Hf₂Te₃SCl₄ (Cm, monoclinic) | MACE-MPA-0 (machine-learned potential) (remark: doubtful: it includes the strain energy of another functional's geometry) | ΔE_f: -1.23 eV/atom
Cd₂GeAs₄ (Pnma, orthorhombic) | optB88-vdW (remark: doubtful: it includes the strain energy of another functional's geometry) | ΔE_f: -0.05 eV/atom
Au₃AgHf (Amm2, orthorhombic) | DFT (LDA) | ΔE_f: -0.31 eV/atom
GaZn₃Cu (Cmcm, orthorhombic) | vdW-DF-C09 (remark: doubtful: it includes the strain energy of another functional's geometry) | ΔE_f: -0.01 eV/atom
GaInSe₂ (P3m1, trigonal), 2D slab, 1 layer | PBEsol+D3 (remark: doubtful: it includes the strain energy of another functional's geometry) | ΔE_f: -0.44 eV/atom
CuMo (P4/mmm, tetragonal) | r2SCAN+SOC | ΔE_f: 0.25 eV/atom
Mg2Zn3Ga4 (Fmmm) | DFT-PBEsol | ΔE_f: -0.06 eV/atom
IrGe₄ (Ccce, orthorhombic) | DFT-r2SCAN | ΔE_f: -0.02 eV/atom
Sn₃CuAu₂ (C2/m, monoclinic) | DFT-HSE06 (remark: doubtful: it includes the strain energy of another functional's geometry) | ΔE_f: -0.10 eV/atom
Co₄NbTi₃Si₄ (Pm, monoclinic) | MACE-MPA-0 (machine-learned potential) | ΔE_f: -0.33 eV/atom
Bi₈O₈TeS₃ (C2/m, monoclinic) | MACE-MPA-0 (machine-learned potential) | ΔE_f: -1.07 eV/atom
Cs3AgAuI (C2/c) | SevenNet-l3i5 (machine-learned potential) | ΔE_f: -0.62 eV/atom
Cd₂Li₄Si₂SeS₅Te₂ (P1, triclinic) | DFT-r2SCAN (remark: doubtful: it includes the strain energy of another functional's geometry) | ΔE_f: -0.97 eV/atom
BeZnSi2P4 (Ama2) | optB86b-vdW (remark: doubtful: it includes the strain energy of another functional's geometry) | ΔE_f: -0.29 eV/atom
Sn₄Pd₃ (R3̄m, rhombohedral) | SevenNet-0 (machine-learned potential) | ΔE_f: -0.46 eV/atom
Ga₅Ge (Cmmm, orthorhombic) | DFT-HSE06 (remark: doubtful: it includes the strain energy of another functional's geometry) | ΔE_f: 0.13 eV/atom
chalcopyrite ZnGeP₂ | AM05 (remark: doubtful: it includes the strain energy of another functional's geometry) | ΔE_f: -0.21 eV/atom [lab value: formation enthalpy -96.7 kJ/mol]
PtHf₂Si₃ (Fmmm, orthorhombic) | DFT-r2SCAN | ΔE_f: -0.71 eV/atom
NiPd₅ (R32, rhombohedral) | MACE-MPA-0 (machine-learned potential) | ΔE_f: 0.05 eV/atom
Cu₉NiLi₂ (P3̄m1, trigonal) | DFT-r2SCAN | ΔE_f: 0.00 eV/atom
Al₈P₅BiAs₂ (Pm, monoclinic) | PBEsol+D3(BJ) (remark: doubtful: it includes the strain energy of another functional's geometry) | ΔE_f: -0.35 eV/atom
ReMoS₄ (Cm, monoclinic), 2D slab, 1 layer | r2SCAN+D3(BJ) | ΔE_f: -0.70 eV/atom
BaCuAs (I41md) | DFT-PBEsol | ΔE_f: -0.72 eV/atom
Tl₂PdBrCl₅ (I4mm, tetragonal) | DFT-HSE06 | ΔE_f: -0.76 eV/atom